crystal  symmetry  functional  volume [Å³/atom]
RbSiH3  P21/m  r²SCAN  18.3
Si₃Sn  #44  HSE06  23.3
Cl₂Co₂O₄Sr₃  #139  MACE-MPA-0 (machine-learned potential)  16.8
La2AgF8  C2/m  SevenNet-l3i5 (machine-learned potential)  17.4
digallium pentatelluride  #2  PET-OMAD-S+D3(BJ) (machine-learned potential)  28.1
I₅In₄Tl  #71  GGA-PBEsol  39.6
Se₈TaZr₃  #166  r²SCAN+D3(BJ)  25.1
B₄CNbZr₅  #12  r²SCAN  15.0
lanthanum lutetium oxide  #187  MACE-MPA-0 (machine-learned potential)  19.9
PSr₂  #166  r²SCAN+SOC  42.9
Co₄Ir₈MoTa₃  #8  GGA-PBEsol  13.7
Al₃Co₃GaIr  #47  PET-OMat-S (machine-learned potential)  12.3